Compound & Symmetry & Method & Result \\
\hline
LaMn4Ge6 & Cm & DFT-r2SCAN & average volume of lanthanum atoms by Bader partitioning 22.1 Å^3; average volume of manganese atoms by Bader partitioning 12.9 Å^3; average volume of germanium atoms by Bader partitioning 21.3 Å^3 \\
Sc-Os-Tl compound Sc$_2$OsTl & P4/mmm, No. 123 & DFT-r2SCAN & average volume of scandium atoms by Bader partitioning 11.1 Å^3; average volume of osmium atoms by Bader partitioning 27.1 Å^3; average volume of thallium atoms by Bader partitioning 29.7 Å^3 \\
Ag2ZnSiTe4 & I-4 & r²SCAN+rVV10 & average volume of silver atoms by Bader partitioning 24.9 Å^3; average volume of zinc atoms by Bader partitioning 16.9 Å^3; average volume of silicon atoms by Bader partitioning 16.6 Å^3; average volume of tellurium atoms by Bader partitioning 37.9 Å^3 \\
C20H22Ag2F12O4S4 & P-1 & r²SCAN+rVV10 & average volume of silver atoms by Bader partitioning 20.6 Å^3; average volume of hydrogen atoms by Bader partitioning 6.0 Å^3; average volume of carbon atoms by Bader partitioning 7.7 Å^3; average volume of oxygen atoms by Bader partitioning 16.0 Å^3; average volume of sulfur atoms by Bader partitioning 22.3 Å^3; average volume of fluorine atoms by Bader partitioning 14.9 Å^3 \\
Mg-Pd-Ag-In compound Mg$_4$PdAg$_2$In & R$\bar{3}$m, No. 166 & DFT-r2SCAN & average volume of magnesium atoms by Bader partitioning 6.3 Å^3; average volume of palladium atoms by Bader partitioning 31.4 Å^3; average volume of silver atoms by Bader partitioning 28.8 Å^3; average volume of indium atoms by Bader partitioning 33.1 Å^3 \\
Zr-Cd compound Zr$_2$Cd & I4/mmm, No. 139 & DFT-r2SCAN & average volume of zirconium atoms by Bader partitioning 20.5 Å^3; average volume of cadmium atoms by Bader partitioning 25.4 Å^3 \\
TaPtB & Cmcm & DFT-r2SCAN & average volume of tantalum atoms by Bader partitioning 11.7 Å^3; average volume of platinum atoms by Bader partitioning 17.6 Å^3; average volume of boron atoms by Bader partitioning 8.5 Å^3 \\
C$_{18}$H$_{13}$AuFP & P$\bar{1}$, No. 2 & r²SCAN+rVV10 & average volume of gold atoms by Bader partitioning 30.4 Å^3; average volume of carbon atoms by Bader partitioning 11.5 Å^3; average volume of phosphorus atoms by Bader partitioning 10.0 Å^3; average volume of hydrogen atoms by Bader partitioning 6.4 Å^3; average volume of fluorine atoms by Bader partitioning 15.1 Å^3 \\
Mo-Rh-Zn compound Mo$_2$Rh$_9$Zn & P4/mmm, No. 123 & DFT-r2SCAN & average volume of molybdenum atoms by Bader partitioning 12.3 Å^3; average volume of rhodium atoms by Bader partitioning 14.6 Å^3; average volume of zinc atoms by Bader partitioning 10.8 Å^3 \\
sodium thallium neptunium sulfide NaTl$_3$Np$_2$S$_6$ & C2/m, No. 12 & r²SCAN+rVV10 & average volume of sodium atoms by Bader partitioning 9.3 Å^3; average volume of thallium atoms by Bader partitioning 29.6 Å^3; average volume of neptunium atoms by Bader partitioning 19.4 Å^3; average volume of sulfur atoms by Bader partitioning 29.3 Å^3 \\
Co$_2$SrP$_2$N & I4/mmm, No. 139 & DFT-r2SCAN & average volume of strontium atoms by Bader partitioning 15.8 Å^3; average volume of cobalt atoms by Bader partitioning 11.9 Å^3; average volume of phosphorus atoms by Bader partitioning 13.5 Å^3; average volume of nitrogen atoms by Bader partitioning 13.5 Å^3 \\
potassium mercury fluoride KHgF & P4/nmm, No. 129 & r²SCAN+rVV10 & average volume of potassium atoms by Bader partitioning 19.3 Å^3; average volume of mercury atoms by Bader partitioning 33.3 Å^3; average volume of fluorine atoms by Bader partitioning 16.5 Å^3 \\
Sr-åkermanite (Sr2MgSi2O7) & P-421m & DFT-r2SCAN & average volume of strontium atoms by Bader partitioning 17.1 Å^3; average volume of magnesium atoms by Bader partitioning 5.0 Å^3; average volume of silicon atoms by Bader partitioning 2.9 Å^3; average volume of oxygen atoms by Bader partitioning 17.3 Å^3 \\
MnTi$_3$V$_2$P$_6$O$_{24}$ & R3, No. 146 & r²SCAN+U & average volume of manganese atoms by Bader partitioning 9.5 Å^3; average volume of titanium atoms by Bader partitioning 6.9 Å^3; average volume of vanadium atoms by Bader partitioning 11.7 Å^3; average volume of phosphorus atoms by Bader partitioning 2.8 Å^3; average volume of oxygen atoms by Bader partitioning 15.3 Å^3 \\
yttrium scandium arsenide YSc$_2$As$_3$ & P$\bar{3}$m1, No. 164 & DFT-r2SCAN & average volume of yttrium atoms by Bader partitioning 15.2 Å^3; average volume of scandium atoms by Bader partitioning 11.2 Å^3; average volume of arsenic atoms by Bader partitioning 31.2 Å^3 \\
Ga2I8NaU & #10 & r²SCAN+U & average volume of sodium atoms by Bader partitioning 10.4 Å^3; average volume of gallium atoms by Bader partitioning 20.8 Å^3; average volume of uranium atoms by Bader partitioning 22.5 Å^3; average volume of iodine atoms by Bader partitioning 50.4 Å^3 \\